Formula, Space group, Case, Theory, Remark, ²⁹Si isotropic hyperfine coupling constant [MHz], Anisotropic ²⁹Si hyperfine constant b (A∥ = a + 2b) [MHz]
silicon, -, "sulfur–sulfur defect pair (S(Si)–S(Si)), charge +1, spin 1/2, about D3d symmetry, nucleus: Si with 4 Si at 2.35 to 2.36 Å, 4.51 Å from the atom with the most spin, mean of 6 alike", r2SCAN on HSE06 geometries, probably depends on the cell's size; sensitive to the k-mesh; the isotropic part lacks core polarization, -7.92, -0.06
4H-SiC, P63mc, "B on Si's site next to C on Si's site, 4H polytype, charge 0, spin 1/2, on the quasi-cubic site of Si and the quasi-cubic site of Si, about C1 symmetry, nucleus: Si with 4 C at 1.88 to 1.92 Å, 4.31 Å from the atom with the most spin", r2SCAN on HSE06 geometries, the isotropic part lacks core polarization, -18.1, -2.65
alpha-quartz SiO2, P3221, "interstitial K, charge 0, spin 1/2, about C1 symmetry, nucleus: Si with 4 O at 1.68 to 1.75 Å, with the most spin", PBEsol on HSE06 geometries, this charge is never the stable one; the isotropic part lacks core polarization, -1083, -37.8
beta-Si3N4, P63/m, "C on Si's site next to Ge on Si's site, charge -1, spin 1/2, about C1 symmetry, nucleus: Si with 4 N at 1.72 to 1.74 Å, 2.49 Å from the atom with the most spin", PBEsol on HSE06 geometries, the isotropic part lacks core polarization, -61.5, -3.22